Computed values

- mariinskite (BeCr2O4): r²SCAN+U negative of the reaction energy with ice 0.10 eV per molecule
- SiO2 in R32: r2SCAN meta-GGA (remark: the crystal is unstable) negative of the reaction energy with ice 0.00 eV per molecule
- AlCrO3 in R3c, #161: r²SCAN+U (remark: the crystal is unstable) negative of the reaction energy with ice 0.48 eV per molecule